Calculated properties

compound & space group & case & lab value & theory & result \\
\hline
orthorhombic Cd₃S₂Te & Fdd2 & - & - & hybrid DFT (HSE06) & lattice constant a 8.642 Å; lattice constant b 25.93 Å; lattice constant c 12.18 Å; density 5.151 g/cm³; mean distance to the nearest neighbour 2.596 Å; shortest distance between two atoms 2.542 Å \\
tetragonal Pd₅PtLa₈ & I4̄ & - & - & DFT (r2SCAN) & lattice constant a 9.180 Å; lattice constant c 9.197 Å \\
hexagonal RhMnP & P6̄2m & substitutional chlorine on the phosphorus site (next to 3 Mn and 6 Rh), 1-in-9 replacement & - & DFT (r2SCAN) & lattice constant a 6.317 Å; lattice constant c 3.620 Å; mean distance from the doped site to its 9 nearest neighbours 2.625 Å; change in volume per atom 4.050 % \\
orthorhombic Bi₂Se₂Te & Immm & - & Bi2Se2Te (tetradymite structure, R-3m): density 7.94 g/cm³ (from X-ray cell) & DFT (r2SCAN) & lattice constant a 4.296 Å; lattice constant b 5.844 Å; lattice constant c 13.81 Å; density 6.740 g/cm³; mean distance to the nearest neighbour 2.967 Å; shortest distance between two atoms 2.929 Å \\